Calculated properties

Within r2SCAN+rVV10, a regular Al-O bond near the interface of Al2O3 on GaN(0001) (1.1 Å into the amorphous Al2O3 from interface 2, the N face, (000-1), of GaN against Al2O3, total charge 0, reaction: among the atoms of Al-O + HF, a step that breaks Al-O and O-H and forms Al-O and O-H) (remark: one path at one site in one model; not checked against measurements) is found to have an EIS relative to neutral site + HF(g) of -0.31 eV and a formation energy of the final state from the neutral site and gas-phase HF of 0.07 eV.
an O vacancy near the SiO2/Si0.75Ge0.25(001) interface, with Si0.75Ge0.25 strained to Si (5.7 Å into the amorphous SiO2 from interface 1, total charge 0, reaction: Si-Si + HF → Si-F + H-Si) was studied in HSE06 (remark: one path at one site in one model; an end point may not be fully relaxed; the reactants have a lower arrangement; not checked against measurements), where its EIS relative to neutral site + HF(g) equals 0.17 eV.